DFT results

We ran r2SCAN+rVV10 with HSE06 band edges on titanium digermanide (010) on a neodymium nitride (100) substrate (remark: this method failed a lab check: a barrier's change between two metals on one substrate; 4f levels left out) and found that its electron barrier is -0.37 eV and its hole barrier is 0.87 eV.
When HfSi2 on GaSb(110) is calculated with r2SCAN with HSE06 band edges (remark: this method failed a lab check: a barrier's change between two contacts on one III–V crystal; this method failed a lab check: a barrier's change between two nitrides or other such compounds on Si or Ge), the electron barrier is 0.39 eV and the hole barrier is 0.15 eV.
When the c-BN(001)–pentamagnesium digallide interface is calculated with r2SCAN with HSE06 band edges (remark: this method failed its lab check), the electron barrier is 3.06 eV and the hole barrier is 2.73 eV.
When P4/nmm TaMoN(001) on F-43m InSb(100) is calculated with r2SCAN+rVV10, the shortest distance across is 2.92 Å and the interface dipole is -1.49 eV.
We ran r2SCAN with HSE06 band edges on the silicon(110)–cobalt disilicide interface, with Sn segregated at the interface (remark: this method failed its lab check) and found that its electron barrier is 0.46 eV and its hole barrier is 0.66 eV.
We ran r2SCAN+rVV10 with HSE06 band edges on Hf2Te(100) on a lanthanum yttrium oxide (110) substrate (remark: this method failed a lab check: a barrier's change between two metals on one substrate) and found that its electron barrier is 2.13 eV and its hole barrier is 4.23 eV.
We ran r2SCAN+rVV10 on silver(100) grown on barium indate (100) (remark: this method failed a lab check: work of separation) and found that its work of separation is 0.98 J/m².
When PtTe2 on Mo0.75W0.25S2 is calculated with r2SCAN+rVV10, the binding energy is 16.03 meV/Å², the spacing is 3.566 Å and the interface dipole is -0.108 eV.